According to DFT (PBEsol), antifluorite dimagnesium stannide (Fm-3m) has a lowest optical phonon at the zone centre (negative if imaginary) of 190.8 cm⁻¹.

According to DFT (PBEsol), Ba2AlTaO6 (barium aluminum tantalate) (P4/mmm) (-1% biaxial strain in the (001) plane) has a lowest optical phonon at the zone centre (negative if imaginary) of 111.3 cm⁻¹ and a mean electronic relative permittivity of 4.973.